{"formula": "VWGeSi₃", "sg": "#99", "xc": "HSE06", "calculated VBM–CBM gap [eV]": 0.0}